Compound  Space group  Case  Theory  Remark  Result  observed
Hf4O4TeS3  I4mm  -  rev-vdW-DF2  doubtful  mean electron effective mass 0.39 m_e  -
MgSnSi2O7  C2  -  DFT (PBEsol)  -  formation energy -2.6 eV/atom  -
orthorhombic Ni₂Co₃IrRu₂  Pmmm  (001)-plane biaxial strain: +1.5%, cell clamped out of plane  DFT (PBEsol)  doubtful  energy relative to the unstrained cell 8.976 meV/atom  -
tetragonal ZnHg₂CdTe₄  I-4  -1.6% isotropic strain within the (001) plane  SevenNet-l3i5 (machine-learned potential)  -  volume 34 Å³/atom  -
β-MoB  -  +1.6% axial strain in the [010] direction  HSE06 hybrid DFT  -  calculated band gap 0.0 eV  unstrained MoB (β, Cmcm): band gap = 0 eV (metallic, no gap)
cubic Y₂Si₂O₇  Fd-3m  +1% axial strain in the [110] direction  DFT (PBEsol)  doubtful  hole mass (harmonic mean over directions) 1.464 m_e  -
monoclinic Cd₅SSeTe₃  Cm  +1.5% isotropic strain within the (001) plane  PET-OMat-S (machine-learned potential)  -  volume 33 Å³/atom  -
monoclinic In₆BAsP₂Sb₄  Cm  -  r2SCAN meta-GGA  -  formation energy -0.1 eV/atom  -
tetragonal AuV₈  I4/mmm  -  r2SCAN meta-GGA  -  lattice constant a 8.928 Å; lattice constant c 3.091 Å; density 8.147 g/cm³; mean distance to the nearest neighbour 2.543 Å; shortest distance from Au to its first shell of neighbours 2.690 Å; longest distance from Au to its first shell of neighbours 3.091 Å  -
orthorhombic Mn₂SeTe  Pmmn  -  SevenNet-l3i5 (machine-learned potential)  not the ground state  formation energy -0.2 eV/atom  -
rhombohedral Pt₂Se₃  R-3m  -  r2SCAN meta-GGA  -  density of states within about 0.2 eV of the Fermi level 0.485 states/eV per atom  -
orthorhombic Ga₆AsP₅  C222  +1.6% axial strain in the [010] direction  PET-OMat-S (machine-learned potential)  -  volume 21 Å³/atom  -
hexagonal MoHf₄N₃  P6₃/mmc  -  LAK  -  density of states within about 0.4 eV of the Fermi level 0.496 states/eV per atom  -
AlB2-type NbB2  P6/mmm  -  DFT-LDA  -  volume 9 Å³/atom  -
monoclinic GaSbO₄  C2/m  strained +2.25% in shear between [010] and [001]  HSE06 hybrid DFT  -  calculated smallest direct gap 3.324 eV  -
monoclinic Ir₂MnPr₂  C2/m  -  DFT (PBEsol)  -  density of states within about 0.4 eV of the Fermi level 2.924 states/eV per atom; spin polarisation near the Fermi level 73.43 %; largest spin moment on one atom 3.131 μB  -